Compound  System  Method  Remark  Lower limit of log10 of the uptake rate on Cu(111) over that on SiOCH (150 °C)  Lower limit of log10 of the uptake rate on Cu(111) over that on SiOCH (250 °C)  Lower limit of log10 of the uptake rate on Cu(111) over that on SiOCH (350 °C)  Upper limit of log10 of the uptake rate on Cu(111) over that on SiOCH (150 °C)  Upper limit of log10 of the uptake rate on Cu(111) over that on SiOCH (250 °C)  Upper limit of log10 of the uptake rate on Cu(111) over that on SiOCH (350 °C)
clean Cu(111) vs. methylated amorphous SiO₂ as a proxy for SiOCH, with Si-CH₃ and OH densities of 2.8 and 1.4 nm⁻²  initial uptake of HfCl4 after the inhibitor bis(dimethylamino)dimethylsilane (100 Pa; a layer with a one-molecule gap in each cell wherever it stays, which leaves SiOCH with none), P_prec = 10 Pa  transition-state theory on r2SCAN+rVV10 (no better than guessing on published processes)  this method missed its lab check on sticking probabilities; first steps on ideal surfaces, not a film's selectivity; one patch of a glass that a learned potential made; the limits are for a further step that takes 1 s or no time; the slab may have a lower form; this approach missed its lab check on selectivity  -2.3  -4.2  -5.4  0.7  1.4  1.8